r²SCAN+rVV10 predicts that CuC10N2H6I4Br2 (P-1) has an EFG tensor eigenvalue Vzz for Cu of -3.62 ×10²¹ V/m², an EFG asymmetry parameter η at the Cu site of 0.60, an unsigned quadrupole coupling constant (QCC) of Cu of 19.3 MHz, a Cu NQR frequency ν_NQR (highest line) of 10.2 MHz, an EFG tensor eigenvalue Vzz for N of -4.96 ×10²¹ V/m² and an EFG asymmetry parameter η at the N site of 0.23.
r²SCAN gives Ir2RhFe2Y2B4 (Fmmm) a R(450 nm) of 44 %, a R(550 nm) of 49 %, a R(633 nm) of 51 % and a R(650 nm) of 51 %.